Computed values

HSE06@PBE run on ordered GaP0.5As0.5 (P3m1, #156), pressurized to 4.5 GPa finished: theoretical band gap = 1.78 eV [measured: GaP0.5As0.5 (alloy, F-43m) at ambient pressure: band gap = 2.05 eV]